{"formula": "diamond cubic Si", "sg": "Fd-3m", "case": "In on Si's site next to a vacancy of Si, charge -2, spin 1/2, about C2h symmetry, nucleus: Si with 4 Si at 2.36 to 2.38 Å, 3.94 Å from the atom with the most spin, mean of 4 alike", "xc": "DFT-HSE06", "remark": "the isotropic part lacks core polarization", "²⁹Si HFC Axx (principal value of smallest magnitude) [MHz]": -7.95, "median-magnitude eigenvalue of A(²⁹Si) [MHz]": -8.15, "largest-magnitude principal value of the ²⁹Si hyperfine tensor [MHz]": -12.4}
{"formula": "Ir (iridium)", "sg": "Fm-3m, No. 225", "case": "S solute substituting for Ir at the edge dislocation with Burgers vector 1/2⟨110⟩, 1/2⟨110⟩(111) slip system, dislocation line along ⟨112⟩, one defect every 9.4 Å along the dislocation", "xc": "r²SCAN on PBEsol geometries", "remark": "this method missed its lab check in other metals", "Eb to the dislocation, positive if attractive [eV]": 3.79}
{"formula": "bilayer of α-In2Se3 (fourfold side down) on α-In2Se3 (fourfold side up) in AcBbA AbBcA stacking", "case": "1 GPa out-of-plane compression, bottom-to-top site notation, anions capitalized", "xc": "rev-vdW-DF2", "remark": "not checked against measurements; a layer's own planes slip at some shifts, so it may keep its form only by symmetry; sensitive to the choice of valence shells", "energy (enthalpy) relative to AcBbA BcCaB stacking [meV per unit cell]": 161.77, "distance from the top atomic plane of the lower layer to the bottom atomic plane of the upper layer [Å]": 3.614}
{"formula": "gaseous InH", "case": "name: indium monohydride", "xc": "ωB97M-V//ωB97X-D3(BJ)", "remark": "not checked against measurements", "VIE [eV]": 8.04, "first adiabatic ionization energy [eV]": 8.02, "vertical first electron affinity [eV]": 0.24, "adiabatic electron affinity EA_ad [eV]": 0.26, "anion vertical detachment energy [eV]": 0.25}
{"formula": "aqueous [SnCl3(H2O)3]⁺", "case": "distorted octahedral, singlet", "xc": "ωB97M-V/SMD//B3LYP-D4 with no outer waters", "E(HOMO) [eV]": -11.252, "ε_LUMO (orbital may be diffuse) [eV]": -0.974, "solvation free energy (continuum model) [kJ/mol]": -370.1, "electric dipole moment with respect to the center of mass [D]": 15.48}
{"formula": "low-density amorphous structure of InGaZnO4 at 5.53 grams per cubic centimetre", "case": "O atom (bonded to 1 In, 1 Ga and 1 Zn; 3.07 Å from the defect) at interstitial H (charge -1; as H on metal; nearest metals Zn at 1.7 Å, Ga at 1.8 Å, Zn at 2.2 Å, Ga at 2.9 Å and Ga at 3.1 Å)", "xc": "LAK on r²SCAN geometries", "remark": "such values missed their lab check; a learned potential made the glass; usually not the lowest form at this charge", "nuclear quadrupole coupling constant C_Q of ¹⁷O [MHz]": 3.96}
{"formula": "wurtzite GaN", "sg": "P63mc", "case": "F on N's site next to F on N's site, charge +2, atom: F with 3 Ga at 2.03 to 2.11 Å, 1 N at 2.51 Å and 1 F at 2.53 Å, part of the defect", "xc": "HSE06 ΔSCF on r²SCAN geometries", "remark": "such values missed their lab check, which had only other elements", "F 1s BE shift referenced to the fluorine-on-nitrogen defect with charge +2 [eV]": -0.99}
{"formula": "amorphous Al5Mo", "case": "melt-quenched", "xc": "DFT-PBEsol", "remark": "a learned potential made the glass", "density d [g/cm3]": 3.92, "volume change from the R-3c crystal with as many atoms (uncertain by 0.5 points or more) [%]": 7.4}
{"formula": "dissociation of gaseous Ge(SiH3)4 into Ge(SiH3)3 and SiH3", "xc": "PBE0-D3(BJ)//ωB97X-D3(BJ)", "remark": "not checked against measurements", "energy required to break the bond at T = 0 K [eV]": 2.93}
{"formula": "gas-phase reaction PMe2(NMe2) → PMe2 + NMe2", "xc": "a collision-limit estimate on ωB97M-V//PBE0-D3(BJ)", "remark": "not checked against measurements", "log10 of the upper-bound first-order rate constant (s⁻¹) in the high-pressure limit at 200 °C": -12.9, "log10 of the upper-bound first-order rate constant (s⁻¹) in the high-pressure limit at 300 °C": -7.3, "log10 of the upper-bound first-order rate constant (s⁻¹) in the high-pressure limit at 400 °C": -3.4}
{"formula": "the reaction MoF6* → MoF5* + F* on Mo(110) precovered with 7.1 F per nm²", "case": "1.12 nm² cell", "xc": "optB88-vdW//rev-vdW-DF2", "remark": "this method puts whole depositions too far uphill; the layer rearranges into a higher form than its reference, and a lower one may exist; an adsorbed state may be short-lived; it may split as it lands", "ΔE of reaction with adsorbates at infinite separation [eV]": -1.47}
{"formula": "the gas-phase protolysis SiH(CH3)3 + HCl → SiHCl(CH3)2 + CH4", "xc": "ωB97M-V//ωB97X-D3(BJ)", "remark": "this method missed its lab check on activation energies", "enthalpy of the singlet transition state relative to the separated reactants at 298 K [kJ/mol]": 145.4}
{"formula": "MoSi2 (molybdenum disilicide)", "sg": "I4/mmm, No. 139", "case": "freestanding 0.59 nm (101) film, 6 atomic layers, Si termination top and bottom, bulk-truncated d12(Si–Mo) = 0.99 Å", "xc": "DFT-r2SCAN", "remark": "not checked against measurements", "per-atom excess energy E_exc vs. bulk (0 K) [eV/atom]": 0.664, "effective surface energy γ_eff at 0 K (excess energy per nominal area) [J m-2]": 2.36}
{"formula": "rhombohedral Sb2Te3", "sg": "R-3m", "case": "H on Te's site, on the 6c site with 3 Sb neighbours at a mean 3.00 Å, with the pure elements as reservoirs", "xc": "r²SCAN+rVV10 with HSE06 band edges", "remark": "an unsure finite-size correction; a lower state may be missing; not checked against measurements", "defect formation enthalpy with the Fermi energy at midgap [eV]": 1.66, "stable charge state q at midgap EF [e]": 1}
{"formula": "amorphous In-Ga-Zn oxide (In:Ga:Zn = 1:3:2)", "case": "O atom (bonded to 1 In and 2 Ga; 1.69 Å from the defect) at interstitial H (charge -1; as a hydroxyl; nearest metals Ga at 2.4 Å, Ga at 2.5 Å, Ga at 2.5 Å, Ga at 2.7 Å and In at 3.3 Å)", "xc": "LAK on r²SCAN geometries", "remark": "such values missed their lab check; a learned potential made the glass; it may ionize in a larger cell; metals trap two of the electrons, and in HSE06 such forms are almost never as stable as charge +1; the sign means little, as η is near 1", "nuclear quadrupole coupling constant C_Q of ¹⁷O [MHz]": -3.89}
{"formula": "TaNI adsorbed on N-terminated ε-TaN(10-11)", "xc": "rev-vdW-DF2", "remark": "this method missed its lab check", "formation energy referenced to solid Ta and gas-phase HI, NH3 and H2 [eV]": -3.00}